Crystal & Symmetry & System & Theory & Remark & Result \\
\hline
orthorhombic molybdenum(VI) fluoride & - & - & optB88-vdW//rev-vdW-DF2 & not checked against measurements; has imaginary modes & formation energy per atom -2.65 eV per atom \\
an isolated pair of neutral Tc and La atoms & - & lowest electronic state found, head-on collision, by centre-of-mass energy & scalar-relativistic MP2 & not checked against measurements; far from CCSD(T), as second order isn't enough & closest-approach distance at 1 eV 1.675 Å; closest-approach distance at 3 eV 1.645 Å; closest-approach distance at 10 eV 1.559 Å; closest-approach distance at 30 eV 1.410 Å \\
organosilicate glass (SiCOH) with 25% of the bridging O atoms replaced by CH$_2$ (Si$_{32}$C$_{16}$O$_{48}$H$_{32}$ supercell) & - & one H2O molecule, one cell's permeation bottleneck, inside a 9 Si/3 C/6 O ring, center 0.74 Å from the nearest original glass atom position, tightest contact 1.85 Å from H to H & transition-state theory on r²SCAN+rVV10 & not checked against measurements; the glass is a bond-switching model; may hold only below about 10^4 Pa; uncertain by an order of magnitude or more; a real film may be far more permeable & log10(P in mol/m/s/Pa) for the given cell, dilute-gas regime, 25 °C -22.8 \\
aqueous conversion of [Ni(C3H4N2)(OH)(H2O)4]⁺ (octahedral, triplet, ligand bound by 1 ring N, protonated at ring N) to [Ni(C3H3N2)(H2O)5]⁺ (octahedral, triplet, ligand bound by 1 ring N) & - & balanced by liquid water; ligand, in any protonation state: pyrazole & r²SCAN-D4/SMD//B3LYP-D4 with no outer waters & not checked against measurements & standard Gibbs energy difference (products − reactants) at 25 °C -2.0 kJ mol⁻¹ \\
monoclinic HfO2(010) between TiN(001) electrodes & - & added O atom (bonded to 2 Hf at 2.02 to 2.10 Å and 1 Ti at 2.07 Å; 2.1 Å into the monoclinic HfO2(010) from the electrode's outer plane) at interstitial O (2.1 Å into the monoclinic HfO2(010) from the electrode's outer plane) in a stack & r²SCAN ΔSCF & atoms' shifts narrowly missed their lab check; one small model of the interface; the stack has a lower, rebuilt form; includes a wider rearrangement of the stack; atoms move off their sites; the shift's zero is unsure by a few tenths of an eV & BE(O 1s) − mean BE(O 1s in defect-free monoclinic HfO$_2$(010), 3–5.5 Å from the metal) -0.77 eV \\
surface reaction COH_ads → OH_ads + C$_{ads}$ over W(110) & - & - & harmonic transition-state theory on optB88-vdW//rev-vdW-DF2 & the same calculation in rev-vdW-DF2 missed its lab check on barriers & log₁₀ of the forward rate constant k$_f$ (s⁻¹) at 200 °C 5.4; log₁₀ of the forward rate constant k$_f$ (s⁻¹) at 300 °C 6.6; log₁₀ of the forward rate constant k$_f$ (s⁻¹) at 400 °C 7.5; 300 °C reverse rate constant per site at unit coverages, log10(k/s⁻¹) -3.9 \\
baddeleyite (zirconium(IV) oxide) & - & S substitutional on O, O site, CN = 3 (Zr), d$_{avg}$ = 2.09 Å, M = 0 μB (q = +6), 1 μB (q = +5), metastable at q = +5 & HISS & it has rearranged away from the named sites; one charge is never the lowest (negative U); an unsure charge correction; this method missed its lab check & (6+/5+) transition level above the valence band 4.73 eV; (6+/5+) transition level below the conduction band 1.41 eV \\
mono-H-terminated Si(100)-(2×1) (one H bonded to each dimer atom) & - & etch step (*Si)SiH3 + H(g) → *Si• + SiH4(g) (H• breaking the last Si-Si back bond; once the site has reacted with 2 H2), 1.18 nm² surface cell & rev-vdW-DF2//r²SCAN+rVV10 & r2SCAN+rVV10 missed its lab check on barriers; no saddle was found; semilocal DFT tends to lower or remove radicals' barriers & highest overall barrier between any state and a later state, with the desorption step counted 0.26 eV \\
P63mc ZnO containing 1.2×10²¹ cm⁻³ of Sc_Zn substitutional defects (2.78% of Zn sites) & - & periodic dopants in charge state q = 0, undoped lattice parameters from r2SCAN, w/o SOC & LAK on r²SCAN geometries & not checked against measurements & electron–dopant scattering potential (rms matrix element × cell volume) for states 0.60 Å⁻¹ apart and 1.05 eV from the band edge 19 eV Å³ \\
substitutional chlorine impurity (Cl_O) in amorphous In-Ga-Zn-O of composition In:Ga:Zn = 4:1:1 & - & replacing O that was bonded to In at 2.13, 2.18, 2.26 and 2.32 Å, Fermi energy at the conduction band edge, with respect to ½Cl$_2$ and ½O$_2$ & DD-PBE0 & a learned potential made the glass; not checked against measurements; one site in one model; may include the glass's own relaxation & E$_f$ (q = +1) 2.24 eV \\
monoclinic HfO2 & P21/c & Ta on Hf's site, charge -1, spin 1, about C1 symmetry, nucleus: Hf with 7 O at 2.04 to 2.26 Å, 3.39 Å from the atom with the most spin & DD-PBE0 on HSE06 geometries & - & site spin magnetisation (Voronoi-cell integration) 0.019 electrons \\
Si in place of Al at the 180° domain wall on (21-30) in wurtzite AlN & - & an IDB* with a kink every 2½ cells, whose step moves those kinks, at -2% biaxial strain across the polar axis, charge +1, one defect per 81 Å² of wall & LDA on r²SCAN+rVV10 geometries & not checked against measurements; uncorrected for its images' field, which can attract the wall & easier-direction activation barrier for a domain-wall step across the defect 1.749 eV; activation energy of the single wall step that crosses the defect, taken in the harder direction 1.750 eV; overall barrier to wall passage through the defect, lower-barrier direction 1.750 eV; overall barrier to wall passage through the defect, higher-barrier direction 1.792 eV \\
4H-carborundum & - & N interstitial, 4H polytype, neutral, 1 unpaired electron, 1e20 defects/cm³, averaged over directions & HSE06 (partly with r²SCAN force constants) + T-matrix and Boltzmann transport & the same calculation in r2SCAN missed its lab check; leaves out scattering by the defect's spin or reorientation; from a small supercell, whose images affect the defect strongly & κ$_L$ at 200 K 424 W/m-K; κ$_L$ at 400 K 173 W/m-K; κ$_L$ at 600 K 115 W/m-K \\
amorphous In-Ga-Zn oxide (In:Ga:Zn = 2:3:1) & - & In atom (neighbours O at 2.16, 2.18, 2.20, 2.24, 2.30 and 2.32 Å; nearest metal Ga at 3.12 Å; 2.5 Å from the defect) at an O vacancy (charge +1; the missing O was bonded to 3 In; nearest metals In at 2.0 Å, In at 2.1 Å, In at 2.5 Å, Zn at 3.4 Å and Ga at 3.5 Å) & r2SCAN & not checked against measurements; a learned potential made the glass; this method's Ga and In couplings were 30 to 70% too small in two measured radicals; the isotropic part lacks core polarization; this form is never the stable one in HSE06 & ¹¹⁵In Fermi contact hyperfine coupling 101 MHz; smallest-magnitude principal value of the ¹¹⁵In hyperfine tensor 98.0 MHz; ¹¹⁵In hyperfine coupling tensor principal component (intermediate in magnitude) 98.0 MHz; largest-magnitude principal value of the ¹¹⁵In hyperfine tensor 107 MHz \\
gaseous Ir(C2H4) & - & name: (ethylene)iridium & binary-encounter-Bethe (BEB) theory on Hartree-Fock orbitals with an ωB97M-V threshold & not checked against measurements; Hartree-Fock's electronic state may differ from DFT's & total ionization cross section at an incident electron energy of 8 eV 0.0785 Å²; total ionization cross section at an incident electron energy of 10 eV 0.466 Å²; total ionization cross section at an incident electron energy of 12 eV 1.34 Å²; total ionization cross section at an incident electron energy of 15 eV 3.01 Å²; total ionization cross section at an incident electron energy of 20 eV 5.60 Å²; total ionization cross section at an incident electron energy of 30 eV 9.02 Å² \\
interstitial H in amorphous In-Ga-Zn oxide (In:Ga:Zn = 1:3:2) & - & mean over 8 sites with 1 In + 1 Zn around the site, Fermi level at the conduction band minimum, against ½H2 & HSE06 & a learned potential made the glass; not checked against measurements & formation energy E$_{form}$ at net charge -1, using only hydride-type structures at net charge -1 0.91 eV \\